First-principles data

WC gives Nb2VGa3F18 [P-1] (remark: doubtful: it includes the strain energy of another functional's geometry) an energy of mixing ΔE_mix (reference states: NbGaF6 and VGaF6, both in space group R-3) of 59.20 meV atom⁻¹.